[rigid-ion Morse (force field)] ordered Sr0.5Ba0.5O (R-3m, #166), under an applied pressure of 4 GPa: shear modulus (Hill average) = 37.60 GPa, Young's modulus (Hill average) = 98.30 GPa, elastic constant C11 = 131.9 GPa, elastic constant C12 = 50.17 GPa, elastic constant C13 = 71.33 GPa, elastic constant C33 = 114.9 GPa
[EAM (force field)] Fe2PtNi2 intermetallic (R-3m, #166): shear modulus (Hill average) = 47.92 GPa, Young's modulus (Hill average) = 130.7 GPa, elastic constant C11 = 263.3 GPa, elastic constant C12 = 126.7 GPa, elastic constant C13 = 94.15 GPa, elastic constant C33 = 278.3 GPa
[SevenNet-l3i5 (machine-learned potential)] Ti3WCo8 intermetallic (R3m, #160): shear modulus (Hill average) = 75.21 GPa, Young's modulus (Hill average) = 200.0 GPa, elastic constant C11 = 300.2 GPa, elastic constant C12 = 147.2 GPa, elastic constant C13 = 135.7 GPa, elastic constant C33 = 319.3 GPa
[PET-OMAD-S (machine-learned potential)] AsBi3Nb2Ta2 (C2, #5): shear modulus (Hill average) = 52.26 GPa, Young's modulus (Hill average) = 138.3 GPa
[Stillinger-Weber (force field)] Cd3STe2 (P3m1, #156): shear modulus (Hill average) = 24.13 GPa, Young's modulus (Hill average) = 61.92 GPa, elastic constant C11 = 81.07 GPa, elastic constant C12 = 31.57 GPa, elastic constant C13 = 29.01 GPa, elastic constant C33 = 86.99 GPa
[LDA] AsB3PSb (P3m1, #156): shear modulus (Hill average) = 117.1 GPa, Young's modulus (Hill average) = 273.7 GPa, elastic constant C11 = 301.9 GPa, elastic constant C12 = 58.61 GPa, elastic constant C13 = 45.31 GPa
[PET-OMAD-S (machine-learned potential)] Cd8Se7Te (C2/m): shear modulus (Hill average) = 28.84 GPa, Young's modulus (Hill average) = 75.03 GPa, Poisson's ratio (Hill average) = 0.301, longitudinal speed of sound in a polycrystal = 3.765 km/s, transverse speed of sound in a polycrystal = 2.010 km/s, elastic Debye temperature = 235.2 K
[SevenNet-0+D3(BJ) (machine-learned potential)] indium gallium aluminum phosphide In2Ga3AlP6 (P3m1, #156): shear modulus (Hill average) = 26.52 GPa, Young's modulus (Hill average) = 71.16 GPa, elastic constant C11 = 109.7 GPa, elastic constant C12 = 57.69 GPa, elastic constant C13 = 51.90 GPa, elastic constant C33 = 132.7 GPa
[EAM (force field)] Ti2NiCu (P21/m): shear modulus (Hill average) = 36.54 GPa, Young's modulus (Hill average) = 99.00 GPa [lab value: Ti2NiCu (amorphous): Young's modulus = 93 GPa (bulk metallic glass)]
[SevenNet-0 (machine-learned potential)] Fe2CoNi5 intermetallic (Pmmm, #47): shear modulus (Hill average) = 52.08 GPa, Young's modulus (Hill average) = 141.6 GPa, Poisson's ratio (Hill average) = 0.360, longitudinal speed of sound in a polycrystal = 5.223 km/s, transverse speed of sound in a polycrystal = 2.444 km/s, elastic Debye temperature = 367.8 K
[SevenNet-0 (machine-learned potential)] ordered Mg0.25Cd0.25Zn0.5O (Cm, #8): shear modulus (Hill average) = 33.46 GPa, Young's modulus (Hill average) = 91.57 GPa, Poisson's ratio (Hill average) = 0.368, longitudinal speed of sound in a polycrystal = 5.602 km/s, transverse speed of sound in a polycrystal = 2.557 km/s, elastic Debye temperature = 360.8 K
[MACE-MPA-0 (machine-learned potential)] Mn2PtPd3Ni6 intermetallic (Pmm2, #25): shear modulus (Hill average) = 77.12 GPa, Young's modulus (Hill average) = 201.6 GPa, Poisson's ratio (Hill average) = 0.307, longitudinal speed of sound in a polycrystal = 5.161 km/s, transverse speed of sound in a polycrystal = 2.722 km/s, elastic Debye temperature = 385.5 K